DFT results

HISS+SOC predicts that the (11-20) surface of Pb3SnS3Se (space group R3m) (10.4 Å film) (remark: doubtful: the cell's symmetry or starting geometry may have kept it from a lower structure) has a calculated lowest direct bandgap of 1.210 eV. r²SCAN+D3(BJ)-ATM predicts that the (010) surface of Ag2SiTe3 (space group Cc) (13.3 Å film) has an ionization energy of 5.45 eV. WC gives the (101) surface of Cu2SiSe4 (space group I-42m) (14.2 Å film) an electronic density of states near the Fermi level (within about 0.2 eV) of 0.727 states/eV per atom. N12 gives a copper-on-cadmium substitution in ordered Mg0.5Cd0.5I2 (space group R-3m) (1 in 4) a total magnetic moment per cell of 1.001 Bohr magnetons and a largest local magnetic moment (spin contribution) of 0.279 Bohr magnetons.